Computed values

Crystal & Space group & Functional & Remark & Formation energy [eV/atom] \\
\hline
Y₄STe₅ & C2/m & PBEsol & - & -1.44 \\
BaGe₇P₁₂ & R3̄ & LDA & doubtful: it includes the strain energy of another functional's geometry & -0.17 \\
Na₅AgAs₂ & R3̄m & HSE06 & - & -0.44 \\
NiAgIr₃ & Cm & OFR2 & doubtful: it includes the strain energy of another functional's geometry & 0.21 \\
Zr₃Ti₃Sn₂Si & P6̄2m & LDA & doubtful: it includes the strain energy of another functional's geometry & -0.67 \\
Ac₂HfN₂O₂ & I4/mmm & revTPSS & - & -2.40 \\
Nb₄Ge₂BC & P312 & PBEsol & - & -0.62 \\
HfReIr₂Co₂Al₂ & P4̄m2 & SOGGA & doubtful: it includes the strain energy of another functional's geometry & -0.45 \\